Computed values

Task: estimate the r2SCAN+D3(BJ) result for trigonal Mg2Al2S3Te2 (space group P-3m1, no. 164) (4.5 GPa).
Answer: volume 21.8 Å³ per atom

Q: What does r2SCAN+rVV10 give for monoclinic Ag2HfBr5Cl (space group Cm, no. 8)?
A: The volume is 28.2 Å³ per atom.

Task: estimate the DFT-r2SCAN result for triclinic ordered RuAl0.75In2.25 (space group P1, no. 1) (biaxial ε_∥ = -1.2%, (001) plane).
Answer: volume 20.7 Å³ per atom

Task: estimate the DFT-PBEsol result for Pt4Ag (space group I4/m).
Answer: volume 15.3 Å³ per atom